Computed values

In2AlAs2Sb [Imm2], (100) surface, 6.4 Å film
functional: DFT-r2SCAN
⟨dNN⟩: 2.590 angstrom
geometric slab thickness excluding atomic radii: 5.087 angstrom
shortest nearest-neighbor distance: 2.445 angstrom

Al2CO [P-6m2], (11-20) surface, 8.6 Å film
functional: r²SCAN+rVV10
remark: doubtful: it includes the strain energy of another functional's geometry
γ_surf: 1.6 J m⁻²

LiCoO₂(112̄0) surface [P6₃mc, No. 186], thickness t = 7.1 Å
functional: revTPSS
conduction band minimum below the vacuum level: 4.4 eV

Li5Bi [R32], (10-10) surface, 9.1 Å film
functional: vdW-DF-cx
electronic density of states near the Fermi level (within about 0.2 eV): 0.372 states/eV per atom

L12 VPt₃(111) surface, thickness t = 4.5 Å
functional: DFT-PBEsol
net magnetic moment μ: 0.0 μB/atom

Zr₄Ni₃PdSn₄ [P4̄3m, No. 215]
functional: DFT-PBE
remark: doubtful: the gap is so narrow that the bands may be inverted
directionally averaged hole effective mass (harmonic mean): 0.549 m_0

CsCrAs₂Te₇ [C2, No. 5]
functional: MACE-MPA-0 (machine-learned potential)
E_form: -0.2 eV atom⁻¹

MnBiRu₂O₆ [R3, No. 146]
functional: DFT-PBEsol
remark: doubtful: the average over energy may be far from the value at the Fermi level itself, and can even change the other way
electronic density of states near the Fermi level (within about 0.4 eV): 0.530 states/eV per atom
degree of spin polarisation around EF: 38.42 %

Cs₃Mg₃BrCl₈ [Cm, No. 8]
functional: PBE0@PBE
calculated VBM–CBM gap: 6.7 eV

ordered Ga₀.₅Sc₀.₅N [P4̄m2, No. 115], neutral vacancy on the N sublattice, 32-atom supercell, elemental reference states
functional: DFT-PBE
E_f: 2.8 eV

MoReS₄ [Pmmn, No. 59], 2D sheet, layer count 1
functional: PET-OMat-S (machine-learned potential)
remark: doubtful: it includes the strain energy of another functional's geometry
E_form: -0.6 eV atom⁻¹

TiCoNiSi₃ [R3m, No. 160], ε_biaxial = -1%, strain plane (0001) in the ordered-cell basis
functional: DFT-PBE
remark: doubtful
electronic density of states near the Fermi level (within about 0.4 eV): 0.406 states/eV per atom

PbSnI₄ [P2/m, No. 10], 2D sheet, 3-layer slab
functional: PBE+D3(BJ)
conduction band minimum below the vacuum level: 3.8 eV

In₃AlGa₂P₃As₃ [P31m, No. 157]
functional: PBE+D3(BJ)
V/N: 24 Å^3/atom

MoSTe [P63mc], sheet, 1 layer
functional: r²SCAN+rVV10
remark: doubtful
conduction band minimum below the vacuum level: 3.3 eV

ZrTa₂C₃ [P3̄m1, No. 164], neutral vacancy on the C sublattice (next to 3 Ta and 3 Zr), 24-atom supercell, elemental reference states
functional: DFT-PBEsol
E_f: 1.1 eV